Simulation summary

Task: estimate the PW6B95-D3(BJ)//ωB97X-D3(BJ) result for the post-reaction complex for the gas-phase ligand metathesis InF3 + Al(CH3)2Cl → InClF2 + Al(CH3)2F (singlet state) (remark: not checked against measurements).
Answer: relative enthalpy at 298 K (vs. separated reactants) -272.0 kJ mol⁻¹

Q: What does PBE0-D3(BJ)//ωB97X-D3(BJ) give for the pre-reactive complex for the oxidative addition reaction CoCl2 + NH3 → CoH(NH2)Cl2 in the gas phase (multiplicity = 4) (remark: not checked against measurements)?
A: The relative enthalpy at 298 K (vs. separated reactants) is -116.7 kJ mol⁻¹.

Task: estimate the r2SCAN-D4//ωB97X-D3(BJ) result for the post-reaction complex for the gas-phase ligand metathesis Co(CH2CHCH2)(CO)3 + BH3 → CoH(CO)3 + BH2CH2CHCH2 (singlet state) (remark: not checked against measurements).
Answer: relative enthalpy at 298 K (vs. separated reactants) -58.4 kJ mol⁻¹

Task: estimate the PBE0-D3(BJ)//ωB97X-D3(BJ) result for the reactant complex of the gas-phase ligand exchange Ru(C2H5)Cp(CO)2 + Al(CH3)3 → Ru(CH3)Cp(CO)2 + Al(C2H5)(CH3)2 (singlet state) (remark: not checked against measurements).
Answer: relative enthalpy at 298 K (vs. separated reactants) -18.2 kJ mol⁻¹